Calculated properties

Calculations on Y3Mg3Ni2 [C2/m] with r2SCAN meta-GGA yield a plasma frequency of 3.05 eV, a rms Fermi velocity of 3.23 ×10⁵ m/s, a resistivity times mean free path of 18.4 ×10⁻¹⁶ Ω m², a lowest plasma frequency of 2.66 eV, a highest plasma frequency of 3.31 eV and a resistivity times mean free path along best axis of 16.4 ×10⁻¹⁶ Ω m².

Calculations on Zr2Pd4Pt [C2/m] with r2SCAN meta-GGA yield a nearest neighbours (Zr–Pt) of 2.76 Å, a nearest neighbours (Zr–Pd) of 2.79 Å and a nearest neighbours (Pd–Pd) of 2.81 Å.

With r²SCAN+rVV10 shifted to the HSE06 gap, we obtain for C14H17N3O5 [P-1] a refractive index at long wavelengths of 1.74, an electronic permittivity of 3.03, a refractive index at 589 nm of 1.78, a birefringence at long wavelengths of 0.374, a birefringence at 589 nm of 0.413 and a Abbe number of 22.

Calculations on ScMgZrZn [P4mm] with r2SCAN meta-GGA yield a unscreened plasma energy of free electrons of 2.78 eV, a least unscreened plasma energy over polarisations of 2.58 eV, a lowest plasmon of 13.51 eV, a plasmonic quality −ε1/ε2 at 633 nm of 0.17, a sunlight absorbed by an opaque piece of 42 % and a daylight through a 10 nm film of 25 %.

With r²SCAN+U, we obtain for LaNp4O12 [P-1] a field gradient Vzz (La) of 9.44 ×10²¹ V/m², a field gradient's asymmetry (La) of 0.63, a quadrupole coupling size (La) of 47.0 MHz and a highest NQR line (La) of 9.65 MHz.

With r²SCAN+rVV10, we obtain for In2S3 [P61] a formation energy of -0.73 eV per atom. As measured, In2S3 (I41/amd) has a formation enthalpy of -355.8 kJ/mol (298 K).

With r2SCAN meta-GGA, we obtain for BiRuSe [P21/c] a shear modulus of 74.5 GPa, a Young's modulus of 185 GPa, a Poisson ratio of 0.24, a density of 10.2 g/cm³, a hydrostatic bulk modulus of 117 GPa and a universal anisotropy index of 0.32.

Calculations on BaLaRh2Sb2 [P-3m1] with r²SCAN+rVV10 yield an electrons per atom (filled shells, Ba 5p) of 6.0, a band centre from the Fermi level (filled shells, Ba 5p) of -13.46 eV, an electrons per atom (filled shells, La 5d) of 2.0, a band centre from the Fermi level (filled shells, La 5d) of -2.30 eV, an electrons per atom (filled shells, La 4f) of 0.2 and a band centre from the Fermi level (filled shells, La 4f) of -1.42 eV.

Calculations on BaSr2Ga4 [Immm] with r2SCAN meta-GGA yield a wavelength (dip in reflectance) of 530 nm and a reflectance (dip in reflectance) of 39 %.

Calculations on ScTi3Rh4 [P4/mmm] with r2SCAN meta-GGA yield a wavelength (dip in reflectance) of 520 nm and a reflectance (dip in reflectance) of 43 %.

With r²SCAN+rVV10, we obtain for C3H4KN9O3 [P-1] a distance to the next valence band of 0.00 eV.

With r²SCAN+U shifted to the HSE06 gap, we obtain for CrNbO4 [Pbcn] an onset of direct absorption at 1 per μm of 3.55 eV, a calculated onset above band gap of 0.18 eV, an onset of direct absorption at 10 per μm of 3.83 eV, a direct absorption at 589 nm of 0.00 per μm and an efficiency of an ideal solar cell 0.5 μm thick by direct absorption of 1.0 %.

Calculations on LaNi3Ga2 [P6/mmm] with r2SCAN meta-GGA yield a shear modulus of 48.2 GPa, a Young's modulus of 128 GPa, a Poisson ratio of 0.33, a density of 8.10 g/cm³, a hydrostatic bulk modulus of 124 GPa and a universal anisotropy index of 0.03.

Calculations on K2PuS3 [C2/m] with HSE06 hybrid DFT yield a calculated least direct gap of 1.78 eV.

With r2SCAN meta-GGA, we obtain for HfNbSnC [P63mc] a quadrupole coupling size (Nb) of 7.60 MHz, a highest NQR line (Nb) of 1.27 MHz, a field gradient Vzz (Sn) of -26.4 ×10²¹ V/m², a field gradient's asymmetry (Sn) of 0.00, a field gradient Vzz (C) of 0.05 ×10²¹ V/m² and a field gradient's asymmetry (C) of 0.00.

With r2SCAN meta-GGA, we obtain for BaSrCu10 [Pmmm] a formation energy of 0.00 eV per atom.

Calculations on Ta2Al3 [Fdd2] with r2SCAN meta-GGA yield an electrons per atom (filled shells, Ta 5d) of 4.3, a band centre from the Fermi level (filled shells, Ta 5d) of -2.54 eV, an electrons per atom (filled shells, Al 3p) of 2.2 and a band centre from the Fermi level (filled shells, Al 3p) of -4.13 eV.

Calculations on CuScSnS3 [P21/m] with r2SCAN meta-GGA yield a mean Bader charge (Cu) of 0.43 e, a mean Bader charge (Sc) of 1.84 e, a mean Bader charge (Sn) of 1.17 e and a mean Bader charge (S) of -1.15 e.

Calculations on YRuIn3 [Pm-3m] with r2SCAN meta-GGA yield a mean Bader charge (Y) of 1.55 e, a mean Bader charge (Ru) of -1.03 e and a mean Bader charge (In) of -0.17 e.

Calculations on Fe3Co5 [R-3m] with r2SCAN meta-GGA yield a states at the Fermi level per eV per atom of its element (Fe 3d) of 0.54 and a states at the Fermi level per eV per atom of its element (Co 3d) of 0.70.

With r²SCAN+rVV10, we obtain for Tl3AgPu2Se6 [C2/m] an electrons per atom (filled shells, Pu 5f) of 5.1, a band centre from the valence band top (filled shells, Pu 5f) of -1.14 eV, an electrons per atom (filled shells, Se 4p) of 4.4 and a band centre from the valence band top (filled shells, Se 4p) of -2.07 eV.

With r2SCAN meta-GGA, we obtain for RbFeTiS3 [Cmcm] a hole mass (along c) of 0.45 m_e, a hole mass (along a) of 9.5 m_e and a hole mass (along b) of 45 m_e.

With r2SCAN meta-GGA, we obtain for NdRh3C [Pm-3m] a formation energy of -0.44 eV per atom.

With r²SCAN+rVV10, we obtain for InTeSe3 [P21/m] a mean Bader basin volume (In) of 16.9 Å³, a mean Bader basin volume (Te) of 27.8 Å³ and a mean Bader basin volume (Se) of 31.5 Å³.